First-principles data

Task: estimate the DFT (PBEsol) result for tetragonal Ga₄AsPSb₂ in I-4, No. 82 (uniaxial strain ∥ [100]: +1%).
Answer: average volume per atom 24.7 A^3/atom

Q: What does DFT (PBEsol) give for V2MoRh in Fm-3m (remark: without LO-TO splitting)?
A: The highest-frequency Γ mode without LO–TO splitting is 235 cm-1.

Q: What does HSE06+D3 give for Mo2WSe6 in Cm (at 1 GPa)?
A: The lattice parameter along the a axis is 5.640 Å, the b-axis length is 9.768 Å, the c is 6.681 Å, the density ρ is 7.988 g cm⁻³, the avg. NN distance r_NN is 2.504 Å and the minimum first-shell distance around Se is 2.504 Å.

Task: estimate the PET-OMat-S (machine-learned potential) result for hexagonal SrNiCuSi in P6₃mc, No. 186.
Answer: average volume per atom 19.2 A^3/atom

Task: estimate the MACE-MPA-0 (machine-learned potential) result for tetragonal Ca₃Pt₂Au in P4/mmm, No. 123.
Answer: G_H 25.23 GPa, polycrystalline Young's modulus (Hill) 66.61 GPa, C11 87.87 GPa, C12 51.49 GPa, C13 48.65 GPa and C33 83.33 GPa

Q: What does DFT (PBEsol) give for cubic MgMo₂Se₄ in Fd-3m, No. 227 (remark: not the ground state)?
A: The near-Fermi-level density of states (DOS, window half-width ≈ 0.4 eV) is 0.509 states/eV per atom, the electron spin polarization in an energy window around E_F is 16.98 %, the G_H is 16.98 GPa, the polycrystalline Young's modulus (Hill) is 46.67 GPa, the C11 is 78.11 GPa and the C12 is 53.70 GPa.

Q: What does BLYP give for monoclinic Na₂S₂O₅ in P2₁/m, No. 11 (remark: doubtful: it includes the strain energy of another functional's geometry)?
A: The formation energy from the elements is -1.50 eV per atom.
Experimentally, Na2S2O5 (P21/c) has a formation enthalpy of -1.702 eV/atom.

Q: What does DFT (PBEsol) give for tetragonal ordered HgS₀.₄Se₀.₆ in I-4m2, No. 119?
A: The incompressibility is 55 GPa.

Q: What does TASK give for orthorhombic LiZrNO in Pmmn, No. 59 (remark: doubtful)?
A: The average electron effective mass is 0.77 m₀.

Task: estimate the r2SCAN meta-GGA result for trigonal W₅Mo in P-3m1, No. 164.
Answer: density ρ 17.72 g cm⁻³, avg. NN distance r_NN 2.740 Å, lattice parameter along the a axis 4.476 Å, c 5.483 Å and d_avg (W site to first-shell neighbours) 2.900 Å

Q: What does HSE06 hybrid DFT give for tetragonal BaAgSi₃ in I4mm, No. 107?
A: The formation energy from the elements is -0.18 eV per atom.

Q: What does HSE06 hybrid DFT give for tetragonal Mo₃HfCN₃ in P4mm, No. 99?
A: The near-Fermi-level density of states (DOS, window half-width ≈ 0.2 eV) is 0.490 states/eV per atom.

Q: What does HSE06 hybrid DFT give for tetragonal KCuI₂ in I-42d, No. 122?
A: The theoretical energy gap is 2.83 eV.

Task: estimate the PET-OMAD-S (machine-learned potential) result for cubic Mg₂FeH₆ in Fm-3m, No. 225.
Answer: longitudinal acoustic velocity (polycrystalline average) 7.462 km/s, v_t (polycrystal) 4.651 km/s and elastic Debye temperature θ_D 795.1 K

Task: estimate the PET-OMat-S (machine-learned potential) result for Ti3MoRh2 in P4/mmm.
Answer: G_H 52.22 GPa, polycrystalline Young's modulus (Hill) 142.7 GPa, C11 231.2 GPa, C12 181.0 GPa, C13 114.3 GPa and C33 320.0 GPa

Q: What does vdW-DF3-opt1 give for rhombohedral Li₃VS₃Se in R3m, No. 160 (remark: doubtful)?
A: The harmonic mean of the directional hole effective masses is 1.776 m₀.

Task: estimate the r2SCAN meta-GGA result for MnCo2Ni2 in C2/m (remark: doubtful).
Answer: incompressibility 179 GPa

Q: What does HSE06 hybrid DFT give for tetragonal HfNbIn in I4mm, No. 107 (remark: without LO-TO splitting)?
A: The highest-frequency Γ mode without LO–TO splitting is 190 cm-1.

Q: What does SevenNet-l3i5 (machine-learned potential) give for Sc2O in P-3m1?
A: The formation energy from the elements is -1.90 eV per atom.

Q: What does DFT (PBEsol) give for tetragonal ordered YTe₀.₅Se₁.₅ in P-4m2, No. 115?
A: The lowest zone-center optical phonon frequency (negative if imaginary) is 67.45 cm-1.

Q: What does r2SCAN meta-GGA give for TaVPd10 in C2/m (on the lattice of HfTaPd10)?
A: The avg. NN distance r_NN is 2.731 Å and the ⟨d_NN⟩ (V site, 12-fold coordination) is 2.765 Å.

Task: estimate the AFQMC result for monoclinic SiSeS in P2/m, No. 10.
Answer: crystal binding energy relative to isolated atoms 3.982 eV per atom

Q: What does optPBE-vdW give for monoclinic Ag₂HgGeS₃Te in Cm, No. 8 ((001) plane strained biaxially by +1.5%)?
A: The theoretical energy gap is 0.00 eV.

Q: What does r2SCAN meta-GGA give for monoclinic MgHg₃S₂Te₂ in Pm, No. 6?
A: The density ρ is 6.566 g cm⁻³, the avg. NN distance r_NN is 2.581 Å, the lattice parameter along the a axis is 7.189 Å, the b-axis length is 4.405 Å, the c is 7.550 Å and the conventional unit-cell parameter β is 90.26 degrees.